With r2SCAN, we obtain for rhombohedral In1 P2 Tl1 (R3m) (under biaxial strain of -1% in the (11-20) plane) an average volume per atom of 26.3 Å3/atom.
With PET-OMat-S (machine-learned potential), we obtain for trigonal Ag1 Cl2 Na1 (P-3m1) an average volume per atom of 22.5 Å3/atom.
Calculations on rhombohedral Cu5 Ge2 (R-3m) (under biaxial strain of -2.4% in the (0001) plane) with PBE yield a perpendicular strain ε⊥ along the (0001) normal of 1.947 %.
With r2SCAN, we obtain for TaMo3C4 (Pm-3m) (on the lattice of TaV3C4) a calculated band gap Eg of 0.00 eV.
Calculations on CaRh2O4 (Fd-3m) (+4.5% uniaxial strain along [111], other dimensions held) with SevenNet-l3i5 (machine-learned potential) yield a total energy per atom referenced to zero strain of 18.26 meV per atom and an axial stress under uniaxial loading (tensile positive) of 9.793 GPa.
Calculations on orthorhombic C2 Mn1 Si12 (Imma) with PBE yield an average volume per atom of 14.6 Å3/atom.
Calculations on tetragonal Al2 Co1 (I4/mmm) with PBE yield a density of electronic states g(E) within roughly 0.2 eV on either side of the Fermi level of 0.494 states/eV per atom, a mean Fermi velocity ⟨vF⟩ of 3.190 10⁵ m/s, a GH of 64.38 GPa, an E_Hill of 167.8 GPa, an orientationally averaged unscreened plasma frequency of 3.470 eV and an intraband plasma frequency ωp (E ∥ ab) of 3.752 eV.
With rev-vdW-DF2, we obtain for W2S3Te (P3m1) a cell length a of 3.256 angstrom, a c lattice constant of 12.82 angstrom, a mass per unit volume of 8.348 g cm⁻³, a mean NN distance of 2.476 angstrom, a shortest Te nearest-neighbour distance of 2.716 angstrom and a largest Te–ligand distance in the first coordination shell of 2.716 angstrom.